DFT-r2SCAN run on VAu6Cu (Pmmm), neutral Au vacancy (site 2 of 4), 32-atom cell, from the pure elements finished: formation energy = 0.47 eV
DFT-PBEsol run on La3FeAl2O9 (No. 164), neutral La vacancy defect (Vac_La) (site 2 of 2), relative to the pure elements, supercell of 45 atoms (remark: doubtful) finished: formation energy = 6.65 eV